r²SCAN run on oxygen vacancy near the SiO2/GaN(1-100) interface, 3.9 Å from interface 1 in a-SiO2, coordinated by 2 Si (remark: one site in one model; shallow levels aren't counted) finished: most stable defect charge state with the Fermi energy at the valence-band maximum of GaN = 2 e, q (E_F at GaN CBM) = 0.00 e
HSE06-D3(BJ)//r²SCAN+rVV10 run on (101) face of α-cristobalite (SiO2) bearing 4.9 single silanols (≡Si–OH) per square nanometre, reaction O-H* + SiH3Cl → O-SiH3* + HCl (first ligand exchange), A_cell = 1.63 nm² (remark: r2SCAN+rVV10 missed its lab check on barriers) finished: activation energy from the adsorbed state = 0.82 eV, transition state energy E_TS referenced to the non-interacting reactants = 0.37 eV, reverse barrier from the adsorbed products = 0.75 eV, largest energy rise from any state to any later state along the reaction coordinate, including product desorption = 0.82 eV